{"compound": "one additional S atom incorporated in an amorphous Ta2N matrix", "system": "in one cell, at the highest saddle of the easiest endless path, with nearby atoms Ta 2.35, Ta 2.40, Ta 2.41, Ta 2.44, Ta 2.60, N 2.68, Ta 2.68 Å away", "method": "r2SCAN meta-GGA", "remark": "a learned potential made the glass; no mode is imaginary here, as the unstable one also moves the host", "vibrational frequency of S in the fixed host (lowest of three modes) [cm⁻¹]": 262, "vibrational frequency of S in the fixed host (middle of three modes) [cm⁻¹]": 375, "vibrational frequency of S in the fixed host (highest of three modes) [cm⁻¹]": 434}